r²SCAN+rVV10 run on La-Cu-Sn compound La3CuSn2 in Pnma, (201) surface plane finished: γ_surf = 1.04 J/m²
r²SCAN+rVV10 run on Ba-Sn compound Ba3Sn2 in R-3, (0001) surface plane finished: γ_surf = 0.50 J/m²
the study of adsorption in HSE06 (starting from r²SCAN's structures) run on FeIn(BO3)2 in R-3, (10-14) surface finished: E_ads(H) from HSE06 = -0.97 eV
r²SCAN+rVV10 run on Sn5S7 (tin sulfide) in C2/m finished: ΔE_f = -0.48 eV per atom
the study of a defect (r²SCAN, against HSE06's band edges) run on arsenopyrite-type iridium dinitride, H_i finished: mid-gap defect formation energy in the most favourable chemical-potential limit = 2.33 eV
r²SCAN run on Ba3W2O9 (barium tungsten oxide) in R-3c, (10-14) surface plane finished: γ_surf = 0.61 J/m²
r²SCAN+rVV10 run on KInTe2 in I4/mcm finished: elongation of the Wulff polyhedron = 1.74, equilibrium crystal shape (ECS) flatness = 1, Wulff area fraction of the main facet family = 40 %, weighted surface energy of the Wulff shape = 0.36 J/m², E_form (5 nm NP) = -0.784 eV per atom, particle sphericity from the Wulff construction = 0.92
r²SCAN run on Rb2NaSmF6 (rubidium sodium samarium fluoride) in Fm-3m (remark: 4f moments left out) finished: net magnetization = 0.00 μB/atom
r²SCAN+rVV10 run on (As3S4)(AsF6) in Pbcm finished: shear modulus = 7 GPa, tensile modulus = 18 GPa
r²SCAN run on MoCrP2 (molybdenum chromium phosphide) in Pmn2_1, (011) surface plane, slab: large finished: adsorption energy E_ads of H at the r2SCAN level = -0.80 eV, OH adsorption energy (r2SCAN) = -1.282 eV, E_ads(H) − E_ads(OH) (r²SCAN) = 0.48 eV
r²SCAN+rVV10 run on TlAs (thallium arsenide) in P6_3mc finished: bulk modulus B_0 = 48 GPa
r²SCAN run on KAlTe2 (potassium aluminum telluride) in I4/mcm (remark: no self-trapped carrier was found) finished: energy gain upon hole self-trapping = 0.00 eV
r²SCAN+rVV10 run on LaHfSbO6 in P312 finished: volume per atom = 14.3 A^3/atom
r²SCAN+rVV10 run on Ti-Zn-Bi compound Ti4ZnBi2 in I4/mcm finished: ΔE_f = -0.28 eV per atom
r²SCAN run on Fe3Al2Si4 (iron aluminum silicide) in Cmcm, (130) surface plane, no spin finished: γ_surf = 2.19 J/m²
r²SCAN+rVV10 run on Tl2Te3 (dithallium tritelluride) in C2/c finished: shear modulus = 11 GPa, tensile modulus = 28 GPa
r²SCAN run on Ta3Ge2 (tantalum germanide) in P4/mbm finished: volume per atom = 16.5 A^3/atom
HSE run on SrLu2Se4 (strontium lutetium selenide) in Pnma finished: theoretical E_g^dir = 2.23 eV, theoretical E_g (with SOC) = 2.13 eV
r²SCAN run on hexagonal Laves phase FeBe2 finished: formation energy E_f of the most favorable swap defect between two different elements = 2.12 eV
r²SCAN run on LaNiGa in P21/c finished: density = 7.13 g/cc, formation energy with respect to competing phases = -46 meV per atom, E_coh = 4.42 eV per atom, DOS at E_F = 0.46 per eV per atom
r²SCAN+rVV10 run on α-moly disilicide (110) surface in I4/mmm finished: γ_surf = 2.58 J/m²
r²SCAN+U run on Rb2NaFeF6 in Fm-3m, (110) surface finished: γ_surf = 0.51 J/m²
r²SCAN+U+rVV10 run on CrCl2F in Immm finished: density = 3.13 g/cc, formation energy with respect to competing phases = 20 meV per atom
r²SCAN run on Ag2BeSiS4 in Pc finished: net magnetization = 0.00 μB/atom
r²SCAN+rVV10, harmonic run on ScAsTe in P4/nmm finished: min. optical phonon freq. at Γ (DFT-r2SCAN, neg. if imag.) = 72 cm-1, r2SCAN maximum zone-center phonon frequency without the nonanalytic correction = 225 cm-1, r2SCAN minimum phonon frequency ω_min over cell-doubling modes (< 0 if imaginary) = 44 cm-1, largest imaginary phonon frequency (r2SCAN, given as negative, 0 if none) = 0 cm-1, upper limit of the r2SCAN phonon spectrum = 240 cm-1, average phonon frequency ⟨ω⟩ calculated with r2SCAN = 146 cm-1
a fit to the RPA's screening (on r²SCAN's bands) run on C4H6O3 in P2_1/c finished: range-separation parameter = 1.40 Å⁻¹
r²SCAN+rVV10 run on ScZr2In in I4/mmm finished: volume per atom = 22.3 A^3/atom
r²SCAN+U run on Ti2VO5 (titanium vanadium oxide) in C2/c, (10-1) surface plane (remark: with the H2O and NH3 split) finished: relative energy of adsorption ΔE_ad(H2O) − ΔE_ad(NH3) at a surface metal or metalloid ion = -0.22 eV
r²SCAN+rVV10 run on kotulskite (palladium monotelluride) in P6_3/mmc finished: bulk modulus B_0 = 111 GPa
HSE run on Ba2CuO2Cl in R-3m finished: theoretical E_g = 3.88 eV
r²SCAN+rVV10 run on Nb4SiTe4 (120) surface in Pbam finished: γ_surf = 0.18 J/m²
r²SCAN run on Ba2MgO3 (barium magnesium oxide) in C2/c finished: r2SCAN electronic dielectric constant = 3.72